{"formula": "Si2As2H7", "sg": "P-1", "xc": "a fit to the RPA's screening (on r2SCAN's bands)", "inverse range of the screening [Å⁻¹]": 1.11}
{"formula": "Bi2NiO4", "sg": "P4/ncc", "xc": "HSE06", "theoretical band gap [eV]": 2.35}